Simulation summary

At the r2SCAN level, W$_\text{Y}$ (site 2 of 2) in C-type Y$_{2}$O$_{3}$ (1 of 16 replaced) shows a net μ$_{spin}$ per cell of 3 Bohr magnetons.
At the PBEsol level, N$_\text{O}$ in fluorite UO$_{2}$ (1 of 16 replaced) shows a net μ$_{spin}$ per cell of 15 Bohr magnetons and a largest atomic spin magnetic moment of 1.562 Bohr magnetons.
At the PBEsol level, a neutral Sc vacancy (site 1 of 3) in Y2Sc3InN6 (Pm) (24-atom cell) (remark: doubtful: the moment doesn't fit the electron count, so bands are partly filled on this k-mesh) shows a net μ$_{spin}$ per cell of 0.513 Bohr magnetons and a largest atomic spin magnetic moment of 0.124 Bohr magnetons.
According to r2SCAN, vanadium on the Ti site in a sheet of HfTi$_{2}$Te$_{6}$ (1 of 8 replaced) (remark: doubtful: the moment doesn't fit the electron count, so bands are partly filled on this k-mesh) has a net μ$_{spin}$ per cell of 2.692 Bohr magnetons and a largest atomic spin magnetic moment of 2.265 Bohr magnetons.
According to r2SCAN, Na$_\text{Ca}$ in Sr$_{4}$CaO$_{5}$ (#87) (1 of 4 replaced) (remark: doubtful: the moment doesn't fit the electron count, so bands are partly filled on this k-mesh) has a net μ$_{spin}$ per cell of 0.806 Bohr magnetons and a largest atomic spin magnetic moment of 0.074 Bohr magnetons.
According to TM, Br$_\text{O}$ in Ba$_{2}$SrSeO$_{6}$ (#225) (1 of 24 replaced) has a net μ$_{spin}$ per cell of 1 Bohr magnetons and a largest atomic spin magnetic moment of 0.181 Bohr magnetons.
At the optB86b-vdW level, Cl$_\text{Te}$ (next to 3 As and 3 Sn) in Sn$_{2}$As$_{2}$Te$_{5}$ (#164) (1 of 20 replaced) (remark: doubtful) shows a net μ$_{spin}$ per cell of 0.007 Bohr magnetons and a largest atomic spin magnetic moment of 0.001 Bohr magnetons.
At the r2SCAN level, As substituting for Se (next to 1 Cu and 2 Ga) in CuInGa4Se8 (P-42m) (1 in 16) (remark: doubtful) shows a net μ$_{spin}$ per cell of 0.331 Bohr magnetons and a largest atomic spin magnetic moment of 0.118 Bohr magnetons.
At the N12 level, W$_\text{Al}$ (next to 1 N) in Al$_{6}$C$_{3}$N$_{2}$ (#166) (1 of 24 replaced) (remark: doubtful) shows a net μ$_{spin}$ per cell of 0.307 Bohr magnetons and a largest atomic spin magnetic moment of 0.058 Bohr magnetons.
At the r2SCAN level, Cd$_\text{Ag}$ (site 2 of 2) in LiAg$_{2}$SbSe$_{4}$ (#82) (1 of 8 replaced) (remark: doubtful) shows a net μ$_{spin}$ per cell of 0.334 Bohr magnetons and a largest atomic spin magnetic moment of 0.020 Bohr magnetons.
According to r2SCAN, Ti$_\text{V}$ in monoclinic LaVO$_{4}$ (1 of 4 replaced) has a net μ$_{spin}$ per cell of 1 Bohr magnetons and a largest atomic spin magnetic moment of 0.622 Bohr magnetons.
At the WC level, a neutral P vacancy (next to 4 In) in In3GaP3As (P3m1) (32-atom cell) (remark: doubtful) shows a net μ$_{spin}$ per cell of 0.374 Bohr magnetons and a largest atomic spin magnetic moment of 0.051 Bohr magnetons.